Calculated properties

When InZnScY [F-43m] is calculated with HSE06, the computed energy band gap is 0.00 eV.

When Pt2NiSi3 [R3m] (-3% biaxial strain in the (11-20) plane) is calculated with GGA-PBEsol, the computed energy band gap is 0.00 eV.

When NbSr3N3 [Cmcm] is calculated with DD-PBE0, the computed energy band gap is 1.52 eV.

We ran HSEsol+SOC on SnIn2Pt4Ca [R-3m] and found that its computed energy band gap is 0.00 eV.

We ran HISS on Pt2Mo-type Ni2V [Immm] (+3.6% isotropic strain within the (001) plane) and found that its computed energy band gap is 0.00 eV.

When Mg3Hg4Se2Te5 [R3m] (at 6 GPa) is calculated with r²SCAN, the computed energy band gap is 0.37 eV.

When In5SbSe9 [P31m] is calculated with HSE06+D3(BJ), the computed energy band gap is 0.79 eV.

When CdAu2Te2 [P2_1/m] (at the lattice parameters of In2CdTe2) is calculated with HSE06, the computed energy band gap is 0.00 eV.